Calculated properties

dried amorphous SiO$_{2}$ surface with strained, exposed Si and a free OH density of 1.4 nm⁻², Cl atom (in Cl3Si; bonded to Si; one of 3 alike) of reacted SiHCl3 (split into Cl3Si (on O) and H (on Si)), coverage 0.69 per nm²
functional: r²SCAN on r²SCAN+rVV10 geometries
remark: one small patch, and a learned potential made the glass; the surface is metastable, as it has a lower form; other products may be lower
Bader charge of Cl (ground state): -0.73 e
Bader charge of Cl (with the core hole, counting its charge): 0.05 e
adsorbate's gain of Bader electrons with the core hole (which overstates the charge transfer): 0.08
range of the initial-state Cl 2p3/2 shifts over the like atoms (highest less lowest): 0.07 eV

clean (0001)-oriented α-Al$_{2}$O$_{3}$ surface, Cl atom (bonded to Al of the surface) of reacted GeCl4 (split into Cl3Ge (on Al and O) and Cl (on Al)), coverage 0.73 per nm²
functional: r²SCAN on r²SCAN+rVV10 geometries
remark: other products may be lower
Bader charge of Cl (ground state): -0.84 e
Bader charge of Cl (with the core hole, counting its charge): 0.02 e
adsorbate's gain of Bader electrons with the core hole (which overstates the charge transfer): 0.14

bare, unpassivated (110) NiAl, Cl atom (bonded to In) of intact adsorbed InCl3, coverage 1.08 per nm²
functional: r²SCAN on r²SCAN+rVV10 geometries
Bader charge of Cl (ground state): -0.56 e

O(2×2)/Ru(0001) surface with hcp-site O at 1/4 ML coverage, Cl atom (in BCl2; bonded to B, and to Ru of the surface) of reacted BCl3 (split into BCl2 (on O and Ru) and Cl (on Ru)), coverage 0.99 per nm²
functional: r²SCAN on r²SCAN+rVV10 geometries
remark: other products may be lower
Bader charge of Cl (ground state): -0.62 e
Bader charge of Cl (with the core hole, counting its charge): -0.05 e
adsorbate's gain of Bader electrons with the core hole (which overstates the charge transfer): 0.47

bare Si(100), with buckled dimers (p(2×2)), Cl atom (in AlCl2; bonded to Al; one of 2 alike) of reacted AlMeCl2 (split into AlCl2 (on Si) and CH3 (on Si)), coverage 0.85 per nm²
functional: r²SCAN on r²SCAN+rVV10 geometries
remark: other products may be lower
Bader charge of Cl (ground state): -0.80 e
Bader charge of Cl (with the core hole, counting its charge): -0.01 e
adsorbate's gain of Bader electrons with the core hole (which overstates the charge transfer): 0.36
range of the initial-state Cl 2p3/2 shifts over the like atoms (highest less lowest): 0.16 eV

Mo(110), with half a layer of O in threefold hollows (2×1), Cl atom (bonded to 3 Mo of the surface) of reacted TaCl5 (split into Cl4Ta (on Mo and O) and Cl (on Mo)), coverage 0.89 per nm²
functional: r²SCAN on r²SCAN+rVV10 geometries
remark: other products may be lower
Bader charge of Cl (ground state): -0.53 e
Bader charge of Cl (with the core hole, counting its charge): -0.03 e
adsorbate's gain of Bader electrons with the core hole (which overstates the charge transfer): 0.56

RuAl (space group Pm-3m), Cl trapped at a vacancy of Al, Cl next to 8 Ru and 6 Al
functional: r2SCAN meta-GGA
Bader charge of Cl: -0.53 e
Bader volume of Cl: 12.7 Å³

hydroxylated monoclinic HfO$_{2}$($\bar{1}$11) surface (2.3 terminal OH/nm², 2.3 bridging OH/nm²), Cl atom (bonded to Mo, and to Hf of the surface) of intact adsorbed MoO2Cl2, coverage 0.76 per nm²
functional: r²SCAN on r²SCAN+rVV10 geometries
Bader charge of Cl (ground state): -0.63 e
Bader charge of Cl (with the core hole, counting its charge): 0.04 e
adsorbate's gain of Bader electrons with the core hole (which overstates the charge transfer): 0.22

hydroxylated monoclinic ZrO2(-111), with 4.5 bridging OH per nm², Cl atom (bonded to Mo, and to Zr of the surface; accepting an H bond from O) of intact adsorbed MoO2Cl2, coverage 0.75 per nm²
functional: r²SCAN on r²SCAN+rVV10 geometries
remark: a bond of the surface opens
Bader charge of Cl (ground state): -0.67 e
Bader charge of Cl (with the core hole, counting its charge): 0.02 e
adsorbate's gain of Bader electrons with the core hole (which overstates the charge transfer): 0.21

bare W(110), Cl atom (in AlCl; bonded to Al) of reacted AlCl3 (split into AlCl (on W) and 2 × Cl (on W)), coverage 0.88 per nm²
functional: r²SCAN on r²SCAN+rVV10 geometries
remark: other products may be lower; a charge-transfer final state, so the main line may lie higher
Bader charge of Cl (with the core hole, counting its charge): -0.07 e
adsorbate's gain of Bader electrons with the core hole (which overstates the charge transfer): 0.91

uncovered (111) face of iridium, Cl atom (bonded to 3 Ir of the surface; one of 2 alike) of the adsorbed product of the step TiCl3* → TiCl2* + Cl* (earlier: TiCl4 dissociates at its bond to Cl), coverage 0.98 per nm²
functional: r²SCAN on r²SCAN+rVV10 geometries
remark: the product may have lower forms
Bader charge of Cl (ground state): -0.35 e
Bader charge of Cl (with the core hole, counting its charge): 0.02 e
adsorbate's gain of Bader electrons with the core hole (which overstates the charge transfer): 0.69

uncovered (111) face of copper, Cl atom (bonded to 3 Cu of the surface; one of 2 alike) of reacted GaCl3 (split into ClGa (on Cu) and 2 × Cl (on Cu)), coverage 1.14 per nm²
functional: r²SCAN on r²SCAN+rVV10 geometries
remark: other products may be lower
Bader charge of Cl (ground state): -0.53 e
Bader charge of Cl (with the core hole, counting its charge): -0.02 e
adsorbate's gain of Bader electrons with the core hole (which overstates the charge transfer): 0.56

bare Rh(111), Cl atom (bonded to B, and to Rh of the surface; one of 3 alike) of intact adsorbed BCl3, coverage 1.01 per nm²
functional: r²SCAN on r²SCAN+rVV10 geometries
remark: at best metastable, as a reacted form is lower
Bader charge of Cl (ground state): -0.61 e
Bader charge of Cl (with the core hole, counting its charge): -0.05 e
adsorbate's gain of Bader electrons with the core hole (which overstates the charge transfer): 0.61

bare (0001)-oriented β-Si$_{3}$N$_{4}$ surface, Cl atom (bonded to Si of the surface) of reacted HCl (split into Cl (on Si) and H (on N)), coverage 0.67 per nm²
functional: r²SCAN on r²SCAN+rVV10 geometries
remark: the surface is metastable, as it has a lower form; other products may be lower
Bader charge of Cl (ground state): -0.75 e
Bader charge of Cl (with the core hole, counting its charge): 0.03 e
adsorbate's gain of Bader electrons with the core hole (which overstates the charge transfer): 0.22

(111)-oriented CoSi$_{2}$ with a bare surface ending in the atomic planes Si, Co, Si, Cl atom (bonded to Si and Co of the surface) of reacted SiMe2Cl2 (split into C2H6ClSi (on Co) and Cl (on Co and Si)), coverage 0.91 per nm²
functional: r²SCAN on r²SCAN+rVV10 geometries
remark: other products may be lower
Bader charge of Cl (ground state): -0.67 e
Bader charge of Cl (with the core hole, counting its charge): -0.09 e
adsorbate's gain of Bader electrons with the core hole (which overstates the charge transfer): 0.47

bare Ge(100), with buckled dimers (p(2×2)), Cl atom (bonded to Ge of the surface) of reacted HCl (split into Cl (on Ge) and H (on Ge)), coverage 0.78 per nm²
functional: r²SCAN on r²SCAN+rVV10 geometries
remark: other products may be lower
Bader charge of Cl (ground state): -0.57 e
Bader charge of Cl (with the core hole, counting its charge): 0.07 e
adsorbate's gain of Bader electrons with the core hole (which overstates the charge transfer): 0.36